Computed values

With HSE06, we obtain for the hafnium tin oxide HfSnO (P3m1, trigonal) (remark: without LO-TO splitting) a highest phonon wavenumber at q = 0 (without LO–TO splitting) of 420 cm^-1.
With r²SCAN, we obtain for the potassium copper telluride KCuTe (P6_3/mmc, hexagonal) a calculated bandgap of 1.14 eV.